First-principles data

formula & symmetry & system & theory & remark & result \\
\hline
CoAgTe$_{4}$ & P2/m, No. 10 & - & LDA & - & density of states within about 0.2 eV of the Fermi level 0.483 states/eV per atom \\
ordered RuCuZn$_{1.5}$Cd$_{0.5}$ & Fmmm, No. 69 & - & r²SCAN & - & density of states within about 0.2 eV of the Fermi level 0.379 states/eV per atom \\
GeIn$_{2}$Te$_{4}$ & R3m, No. 160 & - & rVV10 & - & density of states within about 0.2 eV of the Fermi level 0.255 states/eV per atom \\
MnCo2Ga3 & P4/mmm & -3.6% biaxial strain in the (110) plane, other dimensions held & HLE17 & - & density of states within about 0.2 eV of the Fermi level 0.388 states/eV per atom; spin polarisation near the Fermi level -25.97 %; largest spin moment on one atom 3.296 μB \\
Ag2CuSi & P4/mmm & - & PBEsol+SOC & - & density of states within about 0.2 eV of the Fermi level 0.320 states/eV per atom; mean Fermi velocity 9.193 10⁵ m/s \\
Be & P6$_{3}$/mmc, No. 194 & - & PBEsol+D3(BJ) & - & density of states within about 0.2 eV of the Fermi level 0.068 states/eV per atom; Drude plasma energy (mean over directions) 5.839 eV; Drude plasma energy (in the basal plane) 6.251 eV; Drude plasma energy (along c) 4.913 eV; resistivity times mean free path, ρλ (mean over directions) 18.36 10⁻¹⁶ Ω m²; resistivity times mean free path, ρλ (in the basal plane) 16.43 10⁻¹⁶ Ω m² \\
Ta$_{6}$NiPt$_{3}$ & Amm2, No. 38 & -1.5% (100) biaxial strain & HSE & - & density of states within about 0.2 eV of the Fermi level 0.585 states/eV per atom; energy relative to the unstrained cell 9.944 meV/atom; mean in-plane stress, positive in tension -6.325 GPa \\
Pt$_{3}$Al & Fm-3m, No. 225 & - & SCAN & - & density of states within about 0.2 eV of the Fermi level 0.566 states/eV per atom; mean Fermi velocity 4.303 10⁵ m/s \\
TaVN2 & Pmm2 & - & r2SCAN+SOC & - & density of states within about 0.2 eV of the Fermi level 0.067 states/eV per atom \\
TiMo & Cmme, No. 67 & - & optPBE-vdW & - & density of states within about 0.2 eV of the Fermi level 1.432 states/eV per atom; mean Fermi velocity 2.886 10⁵ m/s \\
Co2NiGe2 & R3m & +1.6% uniaxial strain along [11-20], other dimensions held & r²SCAN & - & density of states within about 0.2 eV of the Fermi level 0.506 states/eV per atom; energy relative to the unstrained cell 3.171 meV/atom; uniaxial stress, positive in tension 5.169 GPa \\
ZrPd & P4/nmm, No. 129 & - & r2SCAN+SOC & - & density of states within about 0.2 eV of the Fermi level 0.768 states/eV per atom \\
TaMo2 & Fd-3m & - & AM05 & - & density of states within about 0.2 eV of the Fermi level 1.049 states/eV per atom \\
PtIr$_{2}$Cu & P4/mmm, No. 123 & - & HSE & doubtful & density of states within about 0.2 eV of the Fermi level 0.672 states/eV per atom; mean Fermi velocity 5.279 10⁵ m/s \\
Sr2K2NiO2Se2 & I4/mmm & - & r²SCAN & - & density of states within about 0.2 eV of the Fermi level 0.100 states/eV per atom; spin polarisation near the Fermi level -61.29 %; largest spin moment on one atom 1.650 μB \\
MgPd$_{2}$Ag & P4/mmm, No. 123 & - & r²SCAN & - & density of states within about 0.2 eV of the Fermi level 0.226 states/eV per atom; mean Fermi velocity 9.775 10⁵ m/s; Drude plasma energy (mean over directions) 6.179 eV; Drude plasma energy (in the basal plane) 6.234 eV; Drude plasma energy (along c) 6.068 eV; resistivity times mean free path, ρλ (mean over directions) 13.77 10⁻¹⁶ Ω m² \\
NbRuRhAl & I-4m2 & - & LDA & - & density of states within about 0.2 eV of the Fermi level 0.389 states/eV per atom; mean Fermi velocity 5.181 10⁵ m/s \\
HfAuCuIn & F-43m, No. 216 & - & HSE & - & density of states within about 0.2 eV of the Fermi level 0.285 states/eV per atom; mean Fermi velocity 8.369 10⁵ m/s \\
Ta2Co & I4/mcm & - & MS-B86bl & - & density of states within about 0.2 eV of the Fermi level 0.841 states/eV per atom \\
HfAu4 & I4/m & +0.5% uniaxial strain along [001] & r²SCAN & - & density of states within about 0.2 eV of the Fermi level 0.261 states/eV per atom \\
PdNb2Se6 & C2/m & - & r2SCAN+rVV10 & - & density of states within about 0.2 eV of the Fermi level 0.154 states/eV per atom \\
L12 ZrAl$_{3}$ & Pm-3m, No. 221 & at 3 GPa & r²SCAN & - & density of states within about 0.2 eV of the Fermi level 0.425 states/eV per atom; mean Fermi velocity 7.575 10⁵ m/s \\
RuCo$_{2}$Ag & P3m1, No. 156 & at 9 GPa & LAK & doubtful: the run may have ended in a false, metastable or unconverged electronic or spin state & density of states within about 0.2 eV of the Fermi level 0.837 states/eV per atom; mean Fermi velocity 3.187 10⁵ m/s; spin polarisation near the Fermi level -30.43 %; largest spin moment on one atom 1.995 μB \\
ScCu$_{4}$Al & F-43m, No. 216 & - & WC & - & density of states within about 0.2 eV of the Fermi level 0.169 states/eV per atom; shear modulus (Hill average) 70.65 GPa; Young's modulus (Hill average) 181.9 GPa; elastic constant C11 214.4 GPa; elastic constant C12 106.3 GPa; elastic constant C44 84.52 GPa \\